DFT results

cubic Al5S8 (F-43m), P dopant on a S site (P(S)) (3-fold site), 1 out of 32; DFT-PBEsol; ΔE_sub 0.60 eV
WCr, (001) film, about 12 Å thick, with V for the outermost W; DFT-r2SCAN (remark: doubtful); WF 3.39 eV
trigonal Ni3RhSe8 (P-3m1), sheet, 2 layers thick; r2SCAN+D3(BJ); density of states N(E) averaged over approximately EF ± 0.2 eV 0.298 states/eV per atom
SnSb2Te4 (R-3m), Ru substituting for Sb, 1 in 8; DFT-HSE06 (remark: doubtful: it includes the strain energy of another functional's geometry); ΔE_sub 0.35 eV
monoclinic LiSeAsS (Pm), neutral Li on the S site (Li(S)), 48-site supercell; DFT-HSE06; calculated largest energy gap near the Fermi level 0.272 eV; calculated highest occupied to lowest unoccupied eigenvalue gap 0.000 eV
rhombohedral Cu2Ag7 (R-3), Ni dopant on a Cu site (Ni(Cu)), 1 out of 8; r2SCAN+SOC; density of states N(E) averaged over approximately EF ± 0.4 eV 0.278 states/eV per atom
Bi2Sb2Te3 (R-3m), (11-20) surface, 10.9 Å film; HISS; calculated energy gap 0.00 eV
rhombohedral Po3Bi2 (R-3m), sheet, layer number N = 1; HSEsol; calculated minimum direct band gap 0.990 eV